{"compound": "Cu2O(100) with 5.6 bridging OH/nm² (model of native copper oxide)", "system": "reaction HfCl4 → HfCl3* + Cl* at a full inhibitor layer of ethanol (bound by EtOH + OH* → C2H5O* + H2O; 5.6 per nm²), less one molecule per cell,, 1.43 nm² cell", "method": "HSE06-D3(BJ)//r²SCAN+rVV10", "remark": "not checked against measurements; a higher saddle may lie on the way", "transition-state energy referenced to the reactants at infinite separation [eV]": -0.89, "Ea from the adsorbed state [eV]": 0.21, "ΔE‡ shift of the TS level by the inhibitor (inhibited − uninhibited, best site on each) [eV]": 0.39}
{"compound": "Ru substituting for Al at the Σ3 (112)[1-10] symmetric tilt grain boundary in CsCl-type NiAl", "system": "1.24 solute atoms per nm²", "method": "r2SCAN", "remark": "a lower, rearranged form isn't counted", "minimum Ru-Al distance [angstrom]": 2.41, "minimum Ru-Ni distance [angstrom]": 2.55, "Bader charge qB of the Ru impurity [e]": -1.32, "GB expansion along the plane normal, referenced to the clean GB [angstrom]": -0.01}